DFT results

Q: What does r²SCAN+rVV10 give for a C atom (in C3H6O; bonded to 3 H and C; 0.3 Å above the adsorbate-free surface's top heavy atom) of reacted acetone (inserted into a surface Si-O bond) on dried a-SiO2 slab with a free OH coverage of 1.4 nm⁻² and strained Si exposed at the surface (adsorption density 0.69 nm⁻²) (remark: one small patch, and a learned potential made the glass; the surface is metastable, as it has a lower form; other products may be lower)?
A: The internuclear distance of the carbon-hydrogen bond is 1.09 Å and the d_C-C is 1.51 Å.